1. clean (0001) facet of Ru, reaction Ru(PhEt)(Et-chd) → Ru(PhEt)* + Et-chd* (Ru(PhEt)(Et-chd) = (1-ethyl-1,4-cyclohexadiene)(ethylbenzene)ruthenium) at a full inhibitor layer of acetylacetone (enol) (bound by Hacac → C5H7O2* + ½ H2; 2.5 per nm²), less one molecule per cell,, surface cell area 1.57 nm²: rev-vdW-DF2//r²SCAN+rVV10 (remark: not checked against measurements; a spectator ligand has slipped on or left its metal; the inhibitors move aside, over an unknown barrier) reaction energy to the adsorbed products, relative to the separated reactants -0.79 eV
2. bare W(110), reaction Mo(CO)6 → Mo(CO)6* (between the inhibitors) at a full inhibitor layer of ethanol (bound by EtOH → C2H5O* + ½ H2; 6.7 per nm²), 1.48 nm² cell: r²SCAN+rVV10 (remark: not checked against measurements; the inhibitors move aside, over an unknown barrier) reaction energy to the adsorbed products, relative to the separated reactants -1.87 eV
3. Rh(111) + 1.0 Br nm⁻² (terrace), etch step *Rh + *Br → RhBr(g) (the Rh is an adatom, and takes Br from the terrace), 0.99 nm² supercell: r²SCAN+rVV10 (remark: not checked against measurements; r2SCAN+rVV10's magnetism here may be an artefact; the open-shell product is less sure) energy change of reaction through to fully separated products 4.36 eV, E_des of the gaseous product 4.36 eV
4. O-transfer step from adsorbed CH₃C(O)CHCCH to the Mo(321) surface, CH₃C(O)CHCCH* → CH₃CCHCCH* + O*: rev-vdW-DF2 (remark: not checked against measurements) ΔEr (each adsorbed species calculated separately) -1.49 eV
5. amorphous HfO2 with 6.7 OH per nm², carrying the product of Ru(dmbd)(CO)3 → Ru(dmbd)(CO)2* + CO, reaction Ru(dmbd)(CO)2* + H2 → Ru(dmbd)(CO)(H2)* + CO, 1.19 nm² cell: r²SCAN+rVV10 (remark: not checked against measurements; one patch of a glass that a learned potential made; the precursor's own reaction is doubtful) reaction energy to the adsorbed products, relative to the separated reactants 1.09 eV, reaction energy including product desorption, relative to the separated reactants 1.39 eV, by-product desorption energy 0.30 eV
6. a-SiO₂ with a surface OH coverage of 4.1 per nm², reaction [C2H2O2]H* + RuO4 → [C2H2O2]ORuO2(OH)* at a full inhibitor layer of acetic acid (bound by AcOH + OH* → C2H3O2* + H2O; 3.4 per nm²), less one molecule per cell,, surface cell area 1.45 nm²: HSE06-D3(BJ)//r²SCAN+rVV10 (remark: not checked against measurements; one patch of a glass that a learned potential made; the slab has a lower form) reaction energy to the adsorbed products, relative to the separated reactants -1.88 eV
7. pristine TiN(100), reaction [C5H7O2]* + Hf(NMe2)4 → NMe2* + [C5H7O2]Hf(NMe2)3* (Hf(NMe2)4 = tetrakis(dimethylamido)hafnium) at a full inhibitor layer of acetylacetone (enol) (bound by Hacac → C5H7O2* + ½ H2; 3.4 per nm²), less one molecule per cell,, surface cell area 1.78 nm²: optB88-vdW//r²SCAN+rVV10 (remark: not checked against measurements; other bonds change too) reaction energy to the adsorbed products, relative to the separated reactants -0.34 eV
8. a-Si₃N₄ with 4.3 NH₂/nm² and 4.3 NH/nm², reaction NH2* + BuNH2 → C4H10N* + NH3 (BuNH2 = butylamine), surface cell area 1.16 nm²: optB88-vdW//r²SCAN+rVV10 (remark: not checked against measurements; its edge-sharing tetrahedra may be unusually reactive; one patch of a glass that a learned potential made; the slab has a lower form) reaction energy to the adsorbed products, relative to the separated reactants -0.82 eV, reaction energy including product desorption, relative to the separated reactants -0.31 eV, by-product desorption energy 0.51 eV
9. reaction Co(tmeda)Cl2* → CoCl2* + tmeda* on Al/Co-terminated CoAl(110), tmeda: tetramethylethylenediamine: r²SCAN+rVV10//rev-vdW-DF2 (remark: this method puts whole depositions too far uphill; the energy of spin polarization is rev-vdW-DF2's; may be off by tenths of an eV, from the treatment of spin; the slab's lower magnetic state isn't used) ΔEr (each adsorbed species calculated separately) -0.12 eV
10. reaction Cu(P(CH3)3)(Cp)* → Cu(P(CH3)3)* + (Cp)* on Al-terminated θ-CuAl2(001): optB88-vdW//rev-vdW-DF2 (remark: this method puts whole depositions too far uphill) ΔEr (each adsorbed species calculated separately) -0.81 eV
11. otherwise H-covered Si0.75Ge0.25(001)-2×1, strained to the lattice of Si (−1.0%), reaction Ge2H6(g) → GeH3* + GeH3* (dissociative adsorption; GeH3 goes to the Ge atom and GeH3 to the Si atom) at the two atoms of one dimer (bare Si and bare Ge), 2.36 nm² cell: ωB97M-V//r²SCAN+rVV10 (remark: not checked against measurements; one random arrangement of the alloy; other bonds change too; the product isn't quite the equation's) energy of the product relative to the separated reactants -1.18 eV
12. the reaction acac* → CH3C(O)CC(CH3)O* + H* on Ir(211), acac: acetylacetonate: r²SCAN+rVV10//rev-vdW-DF2 (remark: not checked against measurements) ΔEr (each adsorbed species calculated separately) -0.44 eV
13. OH-terminated anatase TiO₂(001) with 4.7 terminal OH groups per nm², reaction O-H* + TiCl4 → O-TiCl3* + HCl (first ligand exchange), 1.28 nm² supercell: HSE06-D3(BJ)//r²SCAN+rVV10 (remark: not checked against measurements) reaction energy ΔE, separated reactants → separated products, at the most favorable site found -0.62 eV
14. a-Al₂O₃ with 7.2 OH groups per nm² after chemisorption of Ru(PhEt)(Et-chd) at a surface O-H site to form O-Ru(PhEt)(Et-chd·H)*, reaction Ru(PhEt)(Et-chd·H)* + H2 → Ru(Et-chd·H)(H2)* + PhEt (with further changes of bonds), surface cell area 1.11 nm²: HSE06-D3(BJ)//r²SCAN+rVV10 (remark: not checked against measurements; one patch of a glass that a learned potential made; other bonds change too; the slab has a lower form) reaction energy including product desorption, relative to the separated reactants -0.02 eV
15. clean Si(001)-2×1 with rebonded SB steps, reaction H2O(g) → OH* + H* (dissociative adsorption) at two neighbouring rebonded atoms at a step's foot (bare Si and bare Si), 4.73 nm² cell: r²SCAN+rVV10 (remark: not checked against measurements; a structure isn't fully relaxed; the steps were kept buckled, though a level form with spins is lower in some methods) energy of the product relative to the separated reactants -2.91 eV
16. reaction Mo(N(CH3)2)4(NH2)* → Mo(HN(CH3)2)(N(CH3)2)3(NH)* on Mo/N-terminated β-Mo2N(001): r²SCAN+rVV10//rev-vdW-DF2 (remark: this method puts whole depositions too far uphill; may include the slab's own magnetism) ΔEr (each adsorbed species calculated separately) 0.00 eV
17. clean (111) facet of Cu, reaction MoCl5 → MoCl4* + Cl* at a full inhibitor layer of ethanol (bound by EtOH → C2H5O* + ½ H2; 4.7 per nm²), surface cell area 1.48 nm²: optB88-vdW//r²SCAN+rVV10 (remark: not checked against measurements; the inhibitors move aside, over an unknown barrier) reaction energy to the adsorbed products, relative to the separated reactants -1.84 eV